DFT results

Formula  Case  Method  Remark  Nuclear quadrupole coupling constant C_Q of ⁷¹Ga [MHz]
amorphous InGaZnO4 (cooled at 3 K/ps)  Ga atom (bonded to 4 O at 1.80 to 1.90 Å), defect-free, quenched sample 3  LAK on r2SCAN geometries  such values missed their lab check; a learned potential made the glass  -20.8